Calculated properties

formula, case, theory, shortest Cu–Cu bond length [angstrom], largest bonded Cu–Cu distance [angstrom], substrate–adsorbate bond distance d(Cu–Nb) [angstrom]
pristine Cu(111), "surface Cu atom (bonded to 9 Cu, and to Nb of the adsorbate; level with the adsorbate-free surface's top heavy atom) beside intact adsorbed NbF5, at a coverage of 1.14/nm²", r2SCAN+rVV10, 2.48, 2.53, 3.06